Simulation summary

Co3Ni2Pd (space group P4/mmm) / DFT-PBEsol / lattice parameter a 2.507 Å / lattice parameter c 10.70 Å / theoretical density 9.896 g/cm3 / mean nearest-neighbour distance 2.467 Å / minimum distance between any two atoms 2.459 Å
Au4InMgSc2(11-20) slab (space group R-3m), 9.4 Å thick film / DFT-r2SCAN / surface energy 1.10 J/m²
Co4Pt5 (space group I4/mmm), gold at the platinum position (next to 8 Co and 4 Pt), site fraction 1/15 / DFT-r2SCAN / substitutional energy 0.64 eV
K2NiF4-type K2CoF4 (space group I4/mmm) / DFT-PBEsol / net spin moment 0.43 μB per atom
CaMgGe (space group Pnma), As substituting for Ge, 1 in 8 / DFT-r2SCAN / substitutional energy -0.74 eV
Sr4CaO5 (space group I4/m), (001) surface, 10.1 Å film / rigid-ion Morse (force field) / surface energy 0.61 J/m²
awaruite (FeNi3), aluminum at the nickel position, site fraction 1/24 / DFT-r2SCAN / lattice parameter a 3.523 Å / mean dopant–neighbour distance over the 12 closest atoms 2.517 Å / change in cell volume per atom 0.755 %
Rh, substitutional magnesium, site fraction 1/27 / BEEF-vdW / substitutional energy -0.72 eV
hexagonal GaTe, beryllium at the gallium position, site fraction 1/16 / HSE06+D3(BJ) / substitutional energy 0.87 eV
GaNiO3, (001) film, ~9 Å thick ({0001} of the parent hexagonal lattice), outermost Ga replaced by Al / DFT-PBEsol / IP 5.89 eV
V2WFe (space group Fm-3m), (110) surface, 8.3 Å film / HSE12 (remark: doubtful) / work function 4.78 eV
Al5Ga2Sb7 (space group R3m), lead at the aluminum position (site 3 of 5), doped with 20% lead / DFT-r2SCAN (remark: doubtful: the moment doesn't fit the electron count, so bands are partly filled on this k-mesh) / calculated energy gap between occupied and unoccupied states 0.000 eV
ordered Hf0.5Ti1.5Pd (space group P4mm), neutral vacancy on the palladium sublattice (8-fold site), 24 atoms/cell / r²SCAN+rVV10 / electronic DOS in a window of about ±0.4 eV centered on the Fermi energy 0.785 states/eV per atom
Ti2B3 (space group Cmcm), neutral B vacancy (site 1 of 3), 50-atom cell / DFT-HSE06 / electronic DOS in a window of about ±0.4 eV centered on the Fermi energy 0.250 states/eV per atom
BaCaZnTe3 (space group Cmcm), neutral Zn vacancy, 36-atom cell / HISS (remark: doubtful) / net magnetic moment of the simulation cell (spin only) 2 μ_B
CNa(010) slab (space group Immm), 16.2 Å thick film / DFT-r2SCAN / IP 5.40 eV